Computed values

* GeNi2Si4V3 (Amm2): r²SCAN D_calc 6.048 g cm⁻³, average nearest-neighbor distance 2.454 Å, a-axis length 3.408 Å, cell parameter along the b axis 3.491 Å, c-axis length 21.01 Å, mean first-shell distance at the V site 2.585 Å
* Co3FePd (P-1), ordering with P-1 symmetry, 75% of pairs unlike: GGA-PBEsol D_calc 9.755 g cm⁻³, average nearest-neighbor distance 2.458 Å
* Pt3Ru5 (C2/m): GGA-PBEsol D_calc 16.25 g cm⁻³, average nearest-neighbor distance 2.665 Å, a-axis length 9.374 Å, cell parameter along the b axis 5.385 Å, c-axis length 4.694 Å, interaxial angle β in the conventional cell 109.9 degrees
* potassium trifluoroargentate(II) (Pm-3m): GGA-PBEsol D_calc 4.249 g cm⁻³, average nearest-neighbor distance 2.330 Å, a-axis length 4.304 Å, ⟨d⟩ from the K site to its 12 NNs 3.043 Å
* ordered PbSe0.5Te0.5 (R-3m): HSE D_calc 8.096 g cm⁻³, average nearest-neighbor distance 3.137 Å
* As2Mg4N (I4/mmm): r²SCAN D_calc 3.698 g cm⁻³, average nearest-neighbor distance 2.267 Å, a-axis length 4.139 Å, c-axis length 13.68 Å, ⟨d⟩ from the As site to its 9 NNs 2.880 Å
* S3Se2Sn3Te (P3m1): r2SCAN+D3(BJ) D_calc 5.332 g cm⁻³, average nearest-neighbor distance 2.669 Å, a-axis length 3.782 Å, c-axis length 18.55 Å, ⟨d⟩ from the Sn site to its 6 NNs 2.685 Å
* RuSbZr (P31m): r²SCAN D_calc 9.069 g cm⁻³, average nearest-neighbor distance 2.711 Å, a-axis length 6.821 Å, c-axis length 4.281 Å, ⟨d⟩ from the Sb site to its 9 NNs 2.838 Å